First-principles data

With evGW0 from r2SCAN, we obtain for lithium niobite in #194 a minimum direct band gap (evGW0) of 2.61 eV.
With r2SCAN+U+rVV10, for its lowest face, we obtain for Mn7As10O18Cl8 in #2 a surface energy γ of 0.13 J/m^2 and an ionisation potential (IP) of the facet of 5.97 eV.
Calculations on the (130) Co5Si surface in #59 with r²SCAN yield a surface energy per unit area of 2.00 J/m^2.
With r2SCAN+rVV10, we obtain for Bi2Sn2Se5 in #164 a bulk elastic modulus of 39 GPa.
With HSE06, as a correction to r2SCAN+rVV10, we obtain for the (010) Te2SO7 surface in #31 an IP (HSE06) of 9.21 eV and an electron affinity χ of the lowest-energy surface calculated with HSE06 of 4.23 eV.
Calculations on half-Heusler ScPtSb with r2SCANh yield a magnetic moment per atom of 0.00 μB per atom.
In experiments on La (Fm-3m), the density is 6.17 g/cm³ (β, 293 K). In experiments on La (P63/mmc), the cohesive energy is 431 kJ/mol (atomisation enthalpy). With r²SCAN, we obtain for face-centered cubic lanthanum metal a mass per unit volume of 6.25 g/cm3, a ΔE vs. competing phases of 12 meV/atom, an E_coh per atom of 3.92 eV/atom and a Fermi-level density of states of 1.97 per eV per atom.
Calculations on CdZn2O3 in Cmc21 with G0W0@r2SCAN (with r2SCAN's spin-orbit coupling added) yield a smallest direct bandgap in single-shot GW (G₀W₀) with spin–orbit effects of 1.96 eV and a smallest vertical gap minus band gap by single-shot GW including spin-orbit effects of 0.00 eV.
Calculations on GdNbO4 in C2/c with r2SCAN+rVV10 yield a G of 64 GPa and a Young's modulus of 168 GPa.
Calculations on Ca2Pt2Al in #15 with r²SCAN yield a magnetic moment per atom of 0.00 μB per atom.
Calculations on Hg16Cd16O31S in #8 with r2SCANh yield a computed Eg of 1.74 eV.
Calculations on NaTiTaSi2O8(SO4) in #9 with HSE06 yield a computed direct band gap of 5.15 eV.
Calculations on TmBiTe3 in #166 with r2SCAN+U+rVV10 yield a mass per unit volume of 7.36 g/cm3 and a ΔE vs. competing phases of 40 meV/atom.
Calculations on interstitial Cu in Ti5N2 in C2/c with r²SCAN yield a Cu–host binding energy for a single guest atom of -1.97 eV, a ΔV on adding one Cu atom of 14.2 Å3 and a difference in total cell magnetic moment (with minus without one interstitial Cu atom) of 0.00 μ_B.
With G0W0@r2SCAN, before the exciton, we obtain for NaAlP2S6 in #43 a computed G0W0 band gap without excitonic effects of 4.52 eV.
Calculations on cadmium pyroborate in #2 with r²SCAN yield a ΔHf of -2.06 eV/atom.